First-principles data

* AgMnO2 in C2/m, monoclinic, +1% (100) biaxial strain: HSE06 (remark: not the ground state) magnetic moment per atom 1.0 μ_B/atom
* CsN3 (cesium azide) in R-3m, rhombohedral: SCAN0 mean atomic volume 27 Å³/atom
* PtIrSi in P4/nmm, tetragonal: optB86b-vdW mean atomic volume 15 Å³/atom
* Mn2N (dimanganese nitride) in P6_3/mmc, hexagonal: PBEsol electronic density of states near the Fermi level (within about 0.2 eV) 0.858 states/eV per atom, GH 205.8 GPa, isotropic Young's modulus in the Voigt–Reuss–Hill (VRH) scheme 517.0 GPa, c11 623.4 GPa, c12 175.1 GPa, c13 216.4 GPa
* Ti3MoWAl in I4/mmm, tetragonal: r2SCAN mean atomic volume 16 Å³/atom
* Cu3SbTe4 in C2/m: MACE-MPA-0 (machine-learned potential) elastic-constant Debye temperature TD 147.6 K
* Li2CaMgBr4Cl2 in P1, triclinic: PET-MAD-S 1.6+D3(BJ) (machine-learned potential) GH 15.33 GPa, isotropic Young's modulus in the Voigt–Reuss–Hill (VRH) scheme 39.10 GPa, maximum phonon frequency at Γ (simulation cell) 306.7 1/cm, ΔH_mix relative to Li2CaMgCl6 (R3) and Li2CaMgBr6 (R3) 3.740 meV atom⁻¹, Poisson's ratio (Voigt–Reuss–Hill average) 0.275, polycrystalline longitudinal sound velocity 3.910 km/s
* Fe3Ni4Ga in P4/mmm, tetragonal: PBEsol mean atomic volume 11 Å³/atom
* CS14 in R-3m, rhombohedral, pressure: 4.5 GPa: SevenNet-0+D3(BJ) (machine-learned potential) (remark: without LO-TO splitting) highest phonon wavenumber at q = 0 (without LO–TO splitting) 1353 1/cm
* HfNbC2 in R-3m, rhombohedral, +1% (11-20) biaxial strain: HSEsol (remark: doubtful: the average over energy may be far from the value at the Fermi level itself, and can even change the other way) electronic density of states near the Fermi level (within about 0.2 eV) 0.275 states/eV per atom
* CdV2Te4 in C2/m, on the lattice of MgV2Te4: r2SCAN ⟨dNN⟩ 2.764 Å, mean bond length between the Cd site and its 6 nearest neighbours 2.978 Å
* CdAlAsSe in R3m, rhombohedral: HSE06 calculated lowest direct band-gap energy E_dir 1.962 eV
* W2Ga in I4/mcm: HSE12s (remark: without LO-TO splitting) highest phonon wavenumber at q = 0 (without LO–TO splitting) 348 1/cm
* Ti3TaNb2Mo3Al3 in Cmm2: TPSS electronic density of states near the Fermi level (within about 0.4 eV) 0.572 states/eV per atom
* ordered Sr0.25Ca0.75S in P4/mmm, tetragonal, under uniaxial strain of -0.75% in the [110] direction: r²SCAN+D3(BJ) lowest ω_opt(Γ) (< 0 if imaginary) 75.29 1/cm, ⟨ε∞⟩ 4.550, n_avg (long-wavelength limit, mean over directions) 2.133
* IrN2 in P21/c, +1.2% biaxial strain in the (010) plane: HSE06 calculated electronic band gap 1.1 eV
* NaAgF6 in R-3m, at 1.5 GPa: r2SCAN calculated electronic band gap 1.5 eV
* CoNiGe4 in R-3m, rhombohedral, pressure: 5 GPa: PBEsol electronic density of states near the Fermi level (within about 0.2 eV) 0.305 states/eV per atom
* ordered Sn0.1Ge0.3Si0.6 in R3m, rhombohedral, -1.2% (0001) biaxial strain: MACE-MPA-0 (machine-learned potential) (remark: without LO-TO splitting) highest phonon wavenumber at q = 0 (without LO–TO splitting) 407 1/cm
* CaInCrF6 in P312, trigonal: HSE06 ΔEf -3.1 eV atom⁻¹
* Bi4SOSe2Cl4 in Cm, monoclinic, +4.5% uniaxial deformation along [001], cell otherwise fixed: rVV10 lowest ω_opt(Γ) (< 0 if imaginary) -29.90 1/cm
* In3YSb2Te6 in Cm, monoclinic: PBEsol polycrystalline longitudinal sound velocity 2.939 km/s, polycrystalline transverse sound velocity 1.592 km/s, elastic-constant Debye temperature TD 166.3 K
* Pd5Sn in C2/m, monoclinic: PET-MAD-S 1.6 (machine-learned potential) lowest ω_opt(Γ) (< 0 if imaginary) 66.54 1/cm
* RbSnAs in R3m, rhombohedral: rMS-RPBEl calculated electronic band gap 0.5 eV